Simulation summary

[MACE-MPA-0 (machine-learned potential)] Nb₅Mo intermetallic (space group P4/mmm, tetragonal), (110) slab, film 4.6 angstroms in thickness: γ_surf = 2.13 J m-2
[SCAN+rVV10] yttrium tantalum nitride YTaN₂ (space group P6₃/mmc, hexagonal), La at the Y position (LaY), sublattice concentration 1/8: N(E) within ~0.4 eV of EF = 0.048 states/eV per atom
[r2SCAN+D3(BJ)] 2H-NbS₂ (space group P6₃/mmc, hexagonal), Y at the Nb position (YNb), sublattice concentration 1/8 (remark: doubtful: the cells may differ in a second way, such as a distortion that only some of them made, so their differences needn't come from the stated change): N(E) within ~0.4 eV of EF = 0.513 states/eV per atom
[LDA] Ga3Al3AsSb5 (space group Pm), Zn substituting for Ga (site 1 of 3), 1 in 6: computed largest energy gap near the Fermi level = 0.216 eV, computed E_gap (HOMO-LUMO) = 0.000 eV
[PBEsol] MgPb₂SSe₂ (space group P3m1, trigonal): G_VRH = 29.41 GPa, Young's modulus (Voigt–Reuss–Hill average) = 75.71 GPa, elastic constant C11 = 91.11 GPa, elastic constant C12 = 38.80 GPa, elastic constant C13 = 45.37 GPa
[DSH] indium copper hafnium selenide InCuHfSe₃ (space group Cmcm, orthorhombic), Pb at the In position (PbIn), sublattice concentration 1/6 (remark: doubtful): computed largest energy gap near the Fermi level = 0.751 eV, net spin magnetization integrated over the cell = 1 μB
[PET-OMAD-S+D3(BJ) (machine-learned potential)] Ga₂Al₂BAs₅ (space group R3m, rhombohedral), neutral antisite B on the Ga sublattice (BGa) (site 1 of 2), 40-site supercell, all Δμ = 0 relative to the elemental phases: energy of formation = 1.19 eV
[r2SCAN] Ti₂Pt₃ intermetallic (space group Cmcm, orthorhombic), (001) slab, film 6.9 angstroms in thickness: workfunction = 4.44 eV
[r2SCAN] Y₂VAsO₈ (space group I4̄m2, tetragonal), neutral missing O atom (Va_O) (next to 1 V), 36-site supercell: mean outward NN displacement Δr around the defect = 0.139 Å, largest atomic shift in the host crystal = 0.156 Å
[MACE-MPA-0 (machine-learned potential)] Mg₅Au₆Ga intermetallic (space group C2/m, monoclinic), neutral antisite Ga on the Mg sublattice (GaMg) (next to 8 Au), 24-site supercell, all Δμ = 0 relative to the elemental phases: energy of formation = 0.97 eV
[HSE06] Sr₃SiCl₂ (space group Immm, orthorhombic), (010) slab, film 13.2 angstroms in thickness: avg. NN distance rNN = 3.043 Å, slab thickness d between the centres of the outermost atoms = 11.12 Å, minimum atomic pair distance r_min = 2.986 Å
[SevenNet-l3i5 (machine-learned potential)] Cd5ZnS4Te2 (space group P3m1), Se substituting for Te (site 2 of 2), 1 in 8: energy of substitution = -0.55 eV
[BEEF-vdW] hexagonal WSi2 (space group P6222): computed E_gap (HOMO-LUMO) = 0.027 eV
[r2SCAN] W5Al2C3 (space group R-3m), Mo substituting for W (site 3 of 3), 1 in 20 (remark: doubtful: the cells may differ in a second way, such as a distortion that only some of them made, so their differences needn't come from the stated change): N(E) within ~0.4 eV of EF = 0.569 states/eV per atom
[r2SCAN+D3(BJ)+SOC] tantalum telluride Ta₂Te₃ (space group P2₁/m, monoclinic), two-dimensional structure, 2-layer: workfunction = 4.39 eV
[r2SCAN+D4] Al5Ga3P4As4 (space group Cm): CBM effective mass = 0.24 m_0
[rev-vdW-DF2] TiNb intermetallic, film with its surfaces parallel to the (110) planes, ~10 Å thick, outermost Nb replaced by Ta: N(E) within ~0.2 eV of EF = 1.739 states/eV per atom
[HSE06] barium rhodium boride BaRhB (space group P4/nmm, tetragonal), (100) slab, film 9.7 angstroms in thickness (remark: doubtful: it includes the strain energy of another functional's geometry): γ_surf = 0.98 J m-2
[PBEsol] Al3PAsSb (space group C2221): orientationally averaged effective hole mass (harmonic average) = 0.288 m_0, G_VRH = 37.00 GPa, Young's modulus (Voigt–Reuss–Hill average) = 94.19 GPa, Poisson's ratio from the Hill-averaged bulk and shear moduli = 0.273, empirical-model Hv = 5.587 GPa
[PBEsol+DMFT] sodium strontium ruthenium oxide NaSrRu₂O₆ (space group Pmc2₁, orthorhombic): max. long-lived d moment (PM state) = 1.444 μB, largest unscreened (instantaneous) d-shell local moment = 2.057 μB
[r2SCAN] hafnium nitride Hf₃N (space group P6₃22, hexagonal), neutral interstitial Ne atom (Neᵢ), 24-site supercell (remark: doubtful: the average over energy may be far from the value at the Fermi level itself, and can even change the other way): N(E) within ~0.4 eV of EF = 0.423 states/eV per atom
[HISS] Ca2WO5 (space group C2): computed largest energy gap near the Fermi level = 5.923 eV, computed E_gap (HOMO-LUMO) = 5.923 eV
[HSE12s] La₆In₂Al intermetallic (space group P6̄2m, hexagonal), (101̄0) slab, film 7.3 angstroms in thickness (remark: doubtful: it includes the strain energy of another functional's geometry): γ_surf = 0.87 J m-2
[r2SCAN] Sc₂HfNiCu₂Al₃ (space group Cm, monoclinic), neutral missing Sc atom (VSc), 27-site supercell, all Δμ = 0 relative to the elemental phases: energy of formation = 3.35 eV